Calculated properties

PET-MAD-S 1.6 (machine-learned potential) predicts that fluorite-type PtSn2 in Fm-3m, No. 225 has a formation energy of -0.44 eV/atom.